DFT results

We ran WC on rhombohedral SrPd2Sb [R-3m] and found that its calculated energy gap is 0.00 eV.
We ran HSE06 on orthorhombic Ti2VSi3 [Amm2] (under 4 GPa pressure) and found that its calculated energy gap is 0.00 eV.